First-principles data

At the rSCAN level, HfRhP [F-43m] shows a directionally averaged hole effective mass (harmonic mean) of 0.291 m0.
At the DFT-PBEsol level, Sr2F2ClBr [P4mm, #99] (remark: doubtful) shows a directionally averaged hole effective mass (harmonic mean) of 1.302 m0.
According to AK13, TaIrSi [F-43m, #216] has a directionally averaged hole effective mass (harmonic mean) of 0.738 m0.
According to rVV10, Bi4S3OCl4 [P3m1, #156] has a directionally averaged hole effective mass (harmonic mean) of 0.706 m0, an arithmetic mean of the Voigt and Reuss shear moduli of 12.36 GPa, a VRH-averaged elastic modulus E of 32.08 GPa, an elastic constant C11 of 67.96 GPa and an elastic constant C12 of 25.74 GPa.